First-principles data

- BeZn₃S₂Se₂ (R3m, #160): DFT (PBEsol) static dielectric constant κ 9.1
- GaPOSe₂S (P1, #1): r2SCAN meta-GGA static dielectric constant κ 7.8
- ordered SrTa₀.₅Nb₀.₅F₇ (Pm, #6), biaxial ε_∥ = -1.5%, (001) plane: r2SCAN meta-GGA static dielectric constant κ 8.2
- ordered Cd₀.₆Zn₀.₄Te (Imm2, #44): DFT (PBEsol) (remark: doubtful) static dielectric constant κ 11.9